Calculated properties

Calculations on UNiS₃ (Pnma, orthorhombic) with DFT (r2SCAN) yield a crystallographic density D_x of 7.00 g/cm^3, an energy relative to competing phases of 20 meV atom⁻¹, an E_coh of 5.06 eV atom⁻¹ and a N(E_F) of 0.07 per eV per atom. Calculations on TlAgTe (Pnma) with DFT (r2SCAN) yield a crystallographic density D_x of 8.55 g/cm^3, an energy relative to competing phases of -12 meV atom⁻¹ and an E_coh of 2.67 eV atom⁻¹. Calculations on Hf₂LaTlS₆ (C2/m, monoclinic) with DFT (r2SCAN) yield a crystallographic density D_x of 4.99 g/cm^3 and an E_coh of 5.40 eV atom⁻¹. With r2SCAN+U, we obtain for Fe₂Sr₇O₁₀ (R3̄m, rhombohedral) a crystallographic density D_x of 4.89 g/cm^3 and an energy relative to competing phases of 89 meV atom⁻¹. Calculations on Fe₈V₄Y (I4/mmm, tetragonal) with DFT (PBE) yield a crystallographic density D_x of 7.27 g/cm^3, an energy relative to competing phases of -1 meV atom⁻¹, an E_coh of 5.13 eV atom⁻¹ and a N(E_F) of 1.15 per eV per atom. Calculations on SnCoSb (Pmn2₁, orthorhombic) with DFT (r2SCAN) yield a crystallographic density D_x of 8.24 g/cm^3, an energy relative to competing phases of 100 meV atom⁻¹, an E_coh of 3.47 eV atom⁻¹ and a N(E_F) of 0.45 per eV per atom. Calculations on Fe₂Tl₃Na₅O₁₀ (C2/m, monoclinic) with r2SCAN+U yield a crystallographic density D_x of 6.70 g/cm^3 and an energy relative to competing phases of 37 meV atom⁻¹. With DFT (r2SCAN), we obtain for Be₂Ni (I4/mmm, tetragonal) a crystallographic density D_x of 5.01 g/cm^3, an energy relative to competing phases of 33 meV atom⁻¹, an E_coh of 4.40 eV atom⁻¹ and a N(E_F) of 0.29 per eV per atom.